SiGe₃N₄ (No. 6)
functional: LDA
CBM effective mass: 0.45 mₑ

AgTlTe (P4/nmm)
functional: r2SCAN
CBM effective mass: 0.18 mₑ

Sc₂AlN₃ (No. 63)
functional: PBEsol
CBM effective mass: 0.25 mₑ

InGaSTe (No. 164)
functional: r2SCAN+D3(BJ)
remark: doubtful: the gap is so narrow that the bands may be inverted
CBM effective mass: 0.13 mₑ

AlRhF₆ (No. 148)
functional: LDA
CBM effective mass: 6.07 mₑ

InGa₃Al₂N₆ (No. 25)
functional: TASK
CBM effective mass: 0.24 mₑ

RbAgZnSe₂ (No. 67)
functional: HLE17
CBM effective mass: 0.32 mₑ

RbOsF₆ (No. 166)
functional: PBEsol
CBM effective mass: 5.26 mₑ

CsTlO2 (R-3m)
functional: PBEsol
CBM effective mass: 0.28 mₑ

KGaGeSe₄ (No. 82)
functional: AK13
CBM effective mass: 2.75 mₑ

Mg₂InSbN₄ (No. 31)
functional: r2SCAN+D3(BJ)
CBM effective mass: 0.17 mₑ

Li₂Ag₂TiS₄ (No. 121)
functional: rev-vdW-DF2
remark: doubtful
CBM effective mass: 0.72 mₑ

AuRhO₂ (No. 194)
functional: PBEsol
CBM effective mass: 0.52 mₑ

Cs₂Pb₂Br₃Cl₃ (No. 8)
functional: vdW-DF-cx
CBM effective mass: 0.68 mₑ

CdMgZnSSe₂ (No. 9)
functional: WC
CBM effective mass: 0.14 mₑ

NaSr2AcTe4 (P2/m)
functional: PBEsol
CBM effective mass: 0.37 mₑ

In2GaAlP3Sb (Cm)
functional: SG4
remark: doubtful: the gap is so narrow that the bands may be inverted
CBM effective mass: 0.09 mₑ

HgSnCl₆ (No. 148)
functional: r2SCAN
CBM effective mass: 0.44 mₑ

CaMgSe₂ (No. 63)
functional: PBEsol
CBM effective mass: 0.23 mₑ

Ca₂Zn₂AsS₂Cl (No. 44)
functional: r2SCAN
CBM effective mass: 0.25 mₑ

NaInSnO₄ (No. 82)
functional: r2SCAN
CBM effective mass: 0.39 mₑ

NaZnCdGaO₄ (No. 82)
functional: WC
remark: doubtful: it relaxed to a cell whose proportions differ from the given one's by over 8%
CBM effective mass: 0.20 mₑ

Sr₃Sc₂O₅S (No. 123)
functional: N12
CBM effective mass: 0.82 mₑ

Mg2SeBr2 (P-3m1)
functional: rev-vdW-DF2
CBM effective mass: 0.41 mₑ